First-principles data

α-cristobalite SiO2(101) surface with 4.9 single silanol groups per nm², band of the Si-O stretch of OH bonded to Hf and Si (mixed with the motion of the slab's own bonds; one mode per cell) at the reacting site before the step O-HfCl3* + N2H4 → O-HfCl2(NHNH2)* + HCl (earlier: HfCl4 binds at O-H and loses Cl as HCl), computational cell 1.6 nm² in area | rev-vdW-DF2 (remark: not checked against measurements; less sure, as it couples to atoms that were held) | infrared intensity I⊥ (per cell, field perpendicular to the surface plane): 45 km/mol
Si(001)-2×1 with all other surface sites capped by H, band of the antisymmetric deformation of SiH3 bonded to Si (mixed with the antisymmetric deformation of SiH3 bonded to Ge; 2 modes per cell) at the reacting site after the step Si2H6(g) → SiH3* + SiH3* (at the two atoms of one dimer (bare Si and bare Ge)), computational cell 2.4 nm² in area | rev-vdW-DF2 (remark: not checked against measurements; the product may have lower forms) | infrared intensity I⊥ (per cell, field perpendicular to the surface plane): 8.1 km/mol
β-Si3N4(0001) with surface densities of 6.0 nm⁻² for NH2 and 6.0 nm⁻² for NH, band of the N-C stretch of CH2 bonded to C and N (mixed with the N-C stretch of CH3 bonded to N; rock of CH3 bonded to C; 2 modes per cell) at the reacting site after the step N-H* + Hf(NEtMe)4 → N-Hf(NEtMe)3* + HNEtMe, computational cell 1.5 nm² in area | GGA-PBEsol (remark: not checked against measurements; the product may have lower forms; rough, from few k-points) | per-cell infrared absorption intensity summed over x and y in the surface plane: 160 km/mol